{"formula": "cadmium(II) selenide", "sg": "#216", "case": "(111) cleavage, cleaved between atomic layers 2.65 Å apart, one surface Cd-terminated and the other Se-terminated", "xc": "r2SCAN+rVV10 on r2SCAN geometries", "remark": "not checked against measurements", "peak traction (in rigid separation, estimated at r2SCAN's peak opening) [GPa]": 11.1}
{"formula": "AlN", "sg": "P63mc", "case": "cleavage on the (11-22) plane, wurtzite structure, a corrugated cut whose sides interlock by 0.31 Å, with Al outermost on one side and N on the other", "xc": "DFT (r2SCAN)", "remark": "not checked against measurements; this cut was chosen for its relaxed work, and a flat one may break fewer bonds", "peak traction (in rigid separation) [GPa]": 60.2, "opening at the peak traction [Å]": 0.64}
{"formula": "silicon(IV) oxide", "sg": "#152", "case": "(01-12) cleavage, α-quartz structure, cleaved between atomic planes 0.23 Å apart, O-terminated on one side and Si-terminated on the other", "xc": "DFT (r2SCAN)", "remark": "not checked against measurements; the indices depend on the axes' setting, which may be turned 180° about c from the usual one", "peak traction (in rigid separation) [GPa]": 53.5, "opening at the peak traction [Å]": 0.6}